PET-OMat-S+D3(BJ) (machine-learned potential) run on HfSnS4 in Imma, Br substituting for S (next to 2 Hf and 1 Sn), 1 in 16 finished: energy of substitution = -0.7 eV
PET-OMat-S (machine-learned potential) run on cubic AlSb, Zn replacing Al, 1/16 substitution finished: energy of substitution = 0.4 eV
GGA-PBEsol run on Ir₇Sc₄Si₆ in #229, Sb replacing Si, 1/12 substitution (remark: doubtful: it includes the strain energy of another functional's geometry) finished: energy of substitution = 1.5 eV
SevenNet-l3i5 (machine-learned potential) run on BiNb2SbS4 in P-3m1, Br substituting for S (site 2 of 2), 1 in 16 finished: energy of substitution = 0.8 eV
revTPSS run on Ag₂Li in #164, Cd replacing Li, 1/9 substitution (remark: doubtful: it includes the strain energy of another functional's geometry) finished: energy of substitution = -0.1 eV
PET-OMat-S (machine-learned potential) run on Bi₂Mg₂Ba in #164, Cs replacing Ba, 1/6 substitution finished: energy of substitution = 1.6 eV
WC run on FeCrB₄ in #187, Ni replacing Fe, 1/4 substitution (remark: doubtful: it includes the strain energy of another functional's geometry) finished: energy of substitution = 0.9 eV
DFT-LDA run on ordered WS₀.₅Se₁.₅ in #156, Mo replacing W (next to 3 S and 3 Se), 1/8 substitution (remark: doubtful: it includes the strain energy of another functional's geometry) finished: energy of substitution = -0.3 eV
DFT-LDA run on CdInGaSe4 in I-4, Pb substituting for Ga, 1 in 5 (remark: doubtful: it includes the strain energy of another functional's geometry) finished: energy of substitution = 1.6 eV
GGA-PBE run on Cr₂MnS₄ in #141, Al replacing Mn, 1/4 substitution finished: energy of substitution = -0.5 eV
DFT-LDA run on NiPtIr₂Si₄ in #6, Zn replacing Ir (next to 2 Ir, 2 Ni and 6 Si), 1/8 substitution (remark: doubtful: it includes the strain energy of another functional's geometry) finished: energy of substitution = 2.0 eV
MACE-MPA-0 (machine-learned potential) run on HgK₄P₂ in #166, Na replacing K (10-fold site), 1/16 substitution finished: energy of substitution = 0.2 eV